mTASK run on ZrSi2 (Cmcm), at 5 GPa finished: electronic density of states near the Fermi level (within about 0.2 eV) = 0.176 states/eV per atom
LDA run on Zr4GaSi (I422, No. 97) finished: electronic density of states near the Fermi level (within about 0.2 eV) = 0.788 states/eV per atom
GGA-PBEsol run on Ta4Pt5 (I4/mmm) finished: electronic density of states near the Fermi level (within about 0.2 eV) = 0.937 states/eV per atom
HSE12s run on BaAuGa2 (Cmcm, No. 63), in the BaCuGa2 lattice finished: electronic density of states near the Fermi level (within about 0.2 eV) = 0.386 states/eV per atom
GGA-PBEsol run on Mg2Gd3In (Cmmm, No. 65) finished: electronic density of states near the Fermi level (within about 0.2 eV) = 0.981 states/eV per atom, spin polarization near EF = -24.44 %, largest local magnetic moment (spin contribution) = 6.930 μ_B
HSEsol+SOC run on Ir3P2 (P-4m2) finished: electronic density of states near the Fermi level (within about 0.2 eV) = 0.463 states/eV per atom
r²SCAN run on Fe5Sn (P-3m1, No. 164), -3% equibiaxial strain in (0001) finished: electronic density of states near the Fermi level (within about 0.2 eV) = 0.574 states/eV per atom, spin polarization near EF = -37.40 %, largest local magnetic moment (spin contribution) = 2.805 μ_B, strain energy = 27.89 meV per atom, mean in-plane stress σ∥ (positive = tensile) = -10.90 GPa
GGA-PBEsol run on CrPtPdNi (P2/m, No. 10) (remark: not the ground state) finished: electronic density of states near the Fermi level (within about 0.2 eV) = 1.343 states/eV per atom, average Fermi velocity = 2.700 10⁵ m/s, spin polarization near EF = 36.94 %, largest local magnetic moment (spin contribution) = 2.728 μ_B
OFR2 run on Ni3PdInBi (P-6m2, No. 187) finished: electronic density of states near the Fermi level (within about 0.2 eV) = 0.773 states/eV per atom
r²SCAN run on W2Co3Ag3 (Amm2, No. 38), under 7.5 GPa pressure finished: electronic density of states near the Fermi level (within about 0.2 eV) = 0.936 states/eV per atom
GGA-PBEsol run on ordered Ba0.5Sr0.5Si2 (P2/m, No. 10) finished: electronic density of states near the Fermi level (within about 0.2 eV) = 0.276 states/eV per atom
vdW-DF3-opt1 run on elemental fluorine (I4/mmm, No. 139) finished: electronic density of states near the Fermi level (within about 0.2 eV) = 0.546 states/eV per atom, average Fermi velocity = 6.813 10⁵ m/s
LDA run on ordered NiGe0.5Si0.5 (Pmc21, No. 26) (remark: doubtful) finished: electronic density of states near the Fermi level (within about 0.2 eV) = 0.267 states/eV per atom
SCAN run on niobium(II) oxide (Pm-3m, No. 221), -1.5% [111] uniaxial strain finished: electronic density of states near the Fermi level (within about 0.2 eV) = 0.330 states/eV per atom
r²SCAN run on Pd2Al3 (P63/mmc, No. 194) finished: electronic density of states near the Fermi level (within about 0.2 eV) = 0.391 states/eV per atom
WC run on Ti2CuAl2 (I4mm, No. 107), +1% equibiaxial strain in (001) finished: electronic density of states near the Fermi level (within about 0.2 eV) = 0.675 states/eV per atom